| crystal | symmetry | functional | remark | formation energy per atom [eV/atom] |
|---|---|---|---|---|
| tetragonal rubidium potassium cadmium oxide (RbKCdO2) | I4mm, no. 107 | mBEEF | - | -1.27 |
| MoRh3Al2 | P4/mmm | DFT-LDA | doubtful: it includes the strain energy of another functional's geometry | -0.77 |